At the WC level, Zr substituting for La in La2Rh3AuSb4 (C222) (1 in 6) shows a density of states within about 0.4 eV of the Fermi level of 0.460 states/eV per atom.
According to PBEsol, SnIn2TeO8 (No. 65) has a lowest optical phonon at the zone centre (negative if imaginary) of 78.71 cm⁻¹.
According to r2SCAN, the (110) surface of La2NSeF (C2/m) (7.6 Å film) (remark: doubtful: the cells may differ in a second way, such as a distortion that only some of them made, so their differences needn't come from the stated change) has a surface energy of 1.10 J/m².
At the r2SCAN level, neutral antisite P on the Al sublattice (PAl) (site 5 of 6) in Al6GaPAs6 (No. 160) (42-atom cell, from the pure elements) shows a formation energy of 3.20 eV.